Simulation summary

[WC] tetragonal LuScIn2 in No. 123 (remark: doubtful: it includes the strain energy of another functional's geometry): energy of mixing from ScIn and LuIn in the P4/mmm structure = 7.021 meV/atom